We ran PBEsol on RbLiO (P4/nmm) (remark: without LO-TO splitting) and found that its highest optical phonon frequency at Γ is 567 cm⁻¹.
We ran MACE-MPA-0 (machine-learned potential) on Sc3SnO (Pm-3m) (remark: without LO-TO splitting) and found that its highest optical phonon frequency at Γ is 357 cm⁻¹.
When BeZnPbTe3 (Cc) (with the lattice vectors of BeZnCdTe3) is calculated with SevenNet-l3i5 (machine-learned potential) (remark: without LO-TO splitting), the highest optical phonon frequency at Γ is 374 cm⁻¹.
We ran r²SCAN on In2Al5As5Sb2 (R3m) (remark: without LO-TO splitting) and found that its highest optical phonon frequency at Γ is 379 cm⁻¹.
We ran PBEsol on ScGaN2 (P3m1) (-4.5% uniaxial strain along [1-100], other dimensions held) (remark: without LO-TO splitting) and found that its highest optical phonon frequency at Γ is 655 cm⁻¹.
We ran PET-OMat-S+D3(BJ) (machine-learned potential) on N2SeS2O2 (C2/c) (remark: without LO-TO splitting) and found that its highest optical phonon frequency at Γ is 1124 cm⁻¹.
When GaAl5N4P2 (P3m1) (at a pressure of 1.5 GPa) is calculated with PBEsol (remark: without LO-TO splitting), the highest optical phonon frequency at Γ is 716 cm⁻¹.
We ran PET-OMAD-S (machine-learned potential) on PdCuMg2 (P4/mmm) (remark: without LO-TO splitting) and found that its highest optical phonon frequency at Γ is 292 cm⁻¹.
We ran PBEsol on PbSWO6 (P3) (with the lattice vectors of BaSWO6) (remark: without LO-TO splitting) and found that its highest optical phonon frequency at Γ is 963 cm⁻¹.
When BaMgOS (P63mc) (with the lattice vectors of BaCdOS) is calculated with PBEsol+U (remark: without LO-TO splitting), the highest optical phonon frequency at Γ is 611 cm⁻¹.
We ran r²SCAN on TaTiAu8 (Cmmm) (remark: without LO-TO splitting) and found that its highest optical phonon frequency at Γ is 240 cm⁻¹.
When Ti2MoC (C2/m) is calculated with MACE-MPA-0 (machine-learned potential) (remark: without LO-TO splitting), the highest optical phonon frequency at Γ is 583 cm⁻¹.
We ran PET-OMAD-S (machine-learned potential) on Sc3GaN4 (Cmmm) (-0.5% (010) biaxial strain) (remark: without LO-TO splitting) and found that its highest optical phonon frequency at Γ is 679 cm⁻¹.
When Au3Rh (Pm-3m) is calculated with PBEsol (remark: without LO-TO splitting), the highest optical phonon frequency at Γ is 182 cm⁻¹.
When LaY2In3 (P4/mmm) is calculated with PET-OMat-S (machine-learned potential) (remark: without LO-TO splitting), the highest optical phonon frequency at Γ is 141 cm⁻¹.
When Cd2Hg2SeS2Te (Pm) (-2% uniaxial strain parallel to [010]) is calculated with PBEsol (remark: without LO-TO splitting), the highest optical phonon frequency at Γ is 265 cm⁻¹.